Crystal & Space group & System & Method & Remark & Result \\
\hline
C6H8Cl2N2Pd & P2/c & - & PBEsol & - & theoretical E_gap 1.05 eV \\
Ti5Rh intermetallic & C2/m & - & r2SCAN & - & formation energy -0.30 eV/atom \\
yttrium phosphide Y3P2 & R-3m & - & MACE-MPA-0 (machine-learned potential) & without LO-TO splitting & maximum zone-center phonon frequency (no LO-TO splitting) 290 1/cm \\
iron palladium sulfide FePdS2 & P-6m2 & - & PBEsol & - & formation energy -0.35 eV/atom \\
AuCu2Al intermetallic & P4/mmm & lattice fixed to that of PdCu2Al & r2SCAN & - & elastic modulus C13 160.4 GPa; elastic modulus C33 247.4 GPa; elastic modulus C44 85.14 GPa; Voigt-Reuss-Hill Poisson ratio ν_VRH 0.382 \\
cobalt nickel antimonide CoNi2Sb8 & P-1 & - & r2SCAN & - & average volume per atom 22.3 Å3/atom \\
Ag5NO4Se & P4/nmm & - & MACE-MPA-0 (machine-learned potential) & - & shear modulus (VRH average) 15.64 GPa; Young's modulus (Voigt–Reuss–Hill average) 42.66 GPa; elastic modulus C11 70.18 GPa; elastic modulus C12 44.64 GPa; elastic modulus C13 44.57 GPa; elastic modulus C33 62.04 GPa \\
Ti2W7 intermetallic & P-3m1 & lattice fixed to that of Hf2W7 & r2SCAN & - & density of states within about 0.2 eV of the Fermi energy 0.753 states/eV per atom \\